Ni2Co5Pt3 (P3m1) by PW91 => magnetic moment 1.06 μB per atom